Within r²SCAN, an O atom (bonded to 2 In and 1 Ga; 3.51 Å from the defect) at an O vacancy (charge +2; the missing O was bonded to 3 In and 1 Zn; nearest metals In at 2.2 Å, Zn at 2.3 Å, In at 2.4 Å, In at 2.6 Å and Ga at 3.1 Å) in am-InGaZnO4 (remark: not checked against measurements; a learned potential made the glass; without the cell's charged background, about 0.2 eV higher per unit of positive charge; with the core hole its sign may differ) is found to have an O 1s BE shift (initial state only) vs. mean O BE of the defect-free film of 0.62 eV and a ΔE_B(O 1s, initial state) with respect to the same site in the defect-free cell of 0.04 eV.

An O atom (bonded to 2 In and 1 Zn; to 3 In and 1 Zn without the defect; 1.61 Å from the defect) at an O vacancy holding two H (charge +2; as one H on metal and a hydroxyl; the missing O was bonded to 2 In, 1 Ga and 1 Zn; nearest metals In at 1.6 Å, Ga at 2.4 Å, In at 2.5 Å, Zn at 2.8 Å and In at 3.7 Å) in amorphous In-Ga-Zn oxide (In:Ga:Zn = 4:1:1) was studied in r²SCAN (remark: not checked against measurements; a learned potential made the glass; without the cell's charged background, about 0.2 eV higher per unit of positive charge; with the core hole its sign may differ), where its O 1s BE shift (initial state only) vs. mean O BE of the defect-free film equals 0.02 eV and its ΔE_B(O 1s, initial state) with respect to the same site in the defect-free cell equals -0.33 eV.

Within r²SCAN, an O atom (bonded to 3 Ga; 3.08 Å from the defect) (the 2nd highest in shift of 3 such) at an O vacancy (charge 0; the missing O was bonded to 3 Ga; nearest metals Ga at 1.3 Å, Ga at 1.8 Å, Ga at 1.9 Å, Ga at 3.2 Å and Ga at 3.4 Å) in am-Ga2O3 (remark: not checked against measurements; a learned potential made the glass; includes a lasting rearrangement of the glass; with the core hole its sign may differ) is found to have an O 1s BE shift (initial state only) vs. mean O BE of the defect-free film of -0.24 eV and a ΔE_B(O 1s, initial state) with respect to the same site in the defect-free cell of 0.41 eV.

Within r²SCAN, an O atom (bonded to 2 In and 2 Zn; 2.67 Å from the defect) at an O vacancy holding one H (charge -1; as H on metal; the missing O was bonded to 1 In and 2 Zn; nearest metals Zn at 1.8 Å, Zn at 2.0 Å, In at 2.2 Å, In at 3.2 Å and Zn at 3.3 Å) in amorphous In-Zn-O with In:Zn = 1:2 (remark: not checked against measurements; a learned potential made the glass; it may ionize in a larger cell; metals trap two of the electrons, and in HSE06 such forms are almost never as stable as charge +1; without the cell's charged background, about 0.2 eV higher per unit of positive charge; with the core hole its sign may differ) is found to have an O 1s BE shift (initial state only) vs. mean O BE of the defect-free film of 0.16 eV and a ΔE_B(O 1s, initial state) with respect to the same site in the defect-free cell of 0.31 eV.

Within r²SCAN, an O atom (bonded to 1 Ga and 3 Zn; 2.79 Å from the defect) at interstitial H (charge -1; as H on metal; nearest metals Zn at 1.7 Å, Ga at 1.7 Å, Zn at 3.1 Å, Ga at 3.2 Å and Zn at 3.2 Å) in amorphous Ga-Zn-O with Ga:Zn = 5:1 (remark: not checked against measurements; a learned potential made the glass; usually not the lowest form at this charge; includes a lasting rearrangement of the glass; without the cell's charged background, about 0.2 eV higher per unit of positive charge; with the core hole its sign may differ) is found to have an O 1s BE shift (initial state only) vs. mean O BE of the defect-free film of -0.53 eV and a ΔE_B(O 1s, initial state) with respect to the same site in the defect-free cell of -0.07 eV.

Within r²SCAN, an O atom (bonded to 4 In; 3.21 Å from the defect) at interstitial H (charge -1; as a hydroxyl; nearest metals In at 2.6 Å, In at 2.6 Å, Zn at 2.7 Å, In at 2.7 Å and Zn at 2.7 Å) in amorphous In-Zn oxide (In:Zn = 1:1) (remark: not checked against measurements; a learned potential made the glass; the structure isn't a minimum in HSE06; it may ionize in a larger cell; metals trap two of the electrons, and in HSE06 such forms are almost never as stable as charge +1; includes a lasting rearrangement of the glass; without the cell's charged background, about 0.2 eV higher per unit of positive charge; with the core hole its sign may differ) is found to have an O 1s BE shift (initial state only) vs. mean O BE of the defect-free film of -0.23 eV and a ΔE_B(O 1s, initial state) with respect to the same site in the defect-free cell of -0.57 eV.

Within r²SCAN, an O atom (neighbours Ga at 1.84 Å (which has 4 O), Ga at 1.88 Å (3 O), In at 2.14 Å (5 O); 2.81 Å from the defect) at interstitial H (charge -1; as H on metal; nearest metals Ga at 1.5 Å, Ga at 2.8 Å, Ga at 3.1 Å, Ga at 3.3 Å and In at 3.4 Å) in amorphous In-Ga oxide (In:Ga = 1:5) (remark: not checked against measurements; a learned potential made the glass; usually not the lowest form at this charge; without the cell's charged background, about 0.2 eV higher per unit of positive charge; with the core hole its sign may differ) is found to have an O 1s BE shift (initial state only) vs. mean O BE of the defect-free film of -0.04 eV and a ΔE_B(O 1s, initial state) with respect to the same site in the defect-free cell of -0.62 eV.

Within r²SCAN, an O atom (of a hydroxyl; neighbours Ga at 1.94 Å (which has 5 O), In at 2.18 Å (6 O), In at 2.54 Å (6 O); H at 1.022 Å; 1.02 Å from the defect) at interstitial H (charge +1; as a hydroxyl; nearest metals Ga at 2.4 Å, Ga at 2.5 Å, In at 2.5 Å, In at 2.6 Å and Ga at 3.1 Å) in amorphous In-Ga-O with In:Ga = 1:1 (remark: not checked against measurements; a learned potential made the glass; without the cell's charged background, about 0.2 eV higher per unit of positive charge; with the core hole its sign may differ) is found to have an O 1s BE shift (initial state only) vs. mean O BE of the defect-free film of 0.71 eV and a ΔE_B(O 1s, initial state) with respect to the same site in the defect-free cell of 1.15 eV.

Within r²SCAN, an O atom (bonded to 3 Ga; to 2 Ga and 1 Zn without the defect; 1.63 Å from the defect) at an O vacancy (charge +2; the missing O was bonded to 3 Ga; nearest metals Ga at 2.0 Å, Ga at 2.2 Å, Ga at 2.4 Å, Zn at 3.1 Å and Ga at 3.1 Å) in amorphous Ga-Zn oxide (Ga:Zn = 2:1) (remark: not checked against measurements; a learned potential made the glass; without the cell's charged background, about 0.2 eV higher per unit of positive charge; with the core hole its sign may differ) is found to have an O 1s BE shift (initial state only) vs. mean O BE of the defect-free film of 0.85 eV and a ΔE_B(O 1s, initial state) with respect to the same site in the defect-free cell of 1.17 eV.

Within r²SCAN, an O atom (bonded to 2 In and 2 Zn; 3.67 Å from the defect) at an O vacancy (charge 0; the missing O was bonded to 3 In and 1 Zn; nearest metals In at 1.8 Å, Zn at 1.8 Å, In at 2.5 Å, In at 3.1 Å and Zn at 3.6 Å) in amorphous In-Ga-Zn oxide (In:Ga:Zn = 4:2:3) (remark: not checked against measurements; a learned potential made the glass; with the core hole its sign may differ) is found to have an O 1s BE shift (initial state only) vs. mean O BE of the defect-free film of 0.11 eV and a ΔE_B(O 1s, initial state) with respect to the same site in the defect-free cell of -0.04 eV.

An O atom (bonded to 1 In and 3 Zn; to 1 In and 4 Zn without the defect; 3.70 Å from the defect) at interstitial H (charge -1; as a hydroxyl; nearest metals In at 2.5 Å, Zn at 2.6 Å, Ga at 2.6 Å, In at 2.6 Å and In at 3.0 Å) in amorphous In-Ga-Zn oxide (In:Ga:Zn = 2:1:1) was studied in r²SCAN (remark: not checked against measurements; a learned potential made the glass; it may ionize in a larger cell; metals trap two of the electrons, and in HSE06 such forms are almost never as stable as charge +1; includes a lasting rearrangement of the glass; without the cell's charged background, about 0.2 eV higher per unit of positive charge; with the core hole its sign may differ), where its O 1s BE shift (initial state only) vs. mean O BE of the defect-free film equals -0.20 eV and its ΔE_B(O 1s, initial state) with respect to the same site in the defect-free cell equals -0.09 eV.

Within PBEsol on HSE06 geometries, the model's only O atom bonded to two Zn and one In in the amorphous InGaZnO4 in a stack of amorphous Al2O3 on an amorphous InGaZnO4 substrate (remark: atoms' shifts narrowly missed their lab check; one small model of the interface) is found to have an initial-state O 1s BE shift vs. the mean BE inside a-InGaZnO4 of 0.01 eV.

An O atom (bonded to 2 In and 1 Ga; 2.97 Å from the defect) at interstitial H (charge +1; as a hydroxyl; nearest metals In at 2.5 Å, In at 2.7 Å, Ga at 3.0 Å, In at 3.2 Å and In at 3.3 Å) in In-Ga-Zn oxide (amorphous, 1:4:1 metal atomic ratio) was studied in r²SCAN (remark: not checked against measurements; a learned potential made the glass; without the cell's charged background, about 0.2 eV higher per unit of positive charge; with the core hole its sign may differ), where its O 1s BE shift (initial state only) vs. mean O BE of the defect-free film equals -0.68 eV and its ΔE_B(O 1s, initial state) with respect to the same site in the defect-free cell equals -0.02 eV.